Calculated properties

r2SCAN+DMFT at 600 K with a fixed double counting, paramagnetic, with an assumed rate for phonons gives MnFeB (space group C2/m) (double counting: fixed, bands: r2scan, kelvin: 600) a resistivity at 600 K by DMFT of 73 μΩ cm and a Seebeck coefficient at 600 K by DMFT of 0.0 μV/K.